DFT results

formula, space group, system, theory, remark, substitution energy [eV]
La₃CoBi, #166, "aluminum dopant on a cobalt site (AlCo), 1 in 7", optPBE-vdW, doubtful: it includes the strain energy of another functional's geometry, 2.34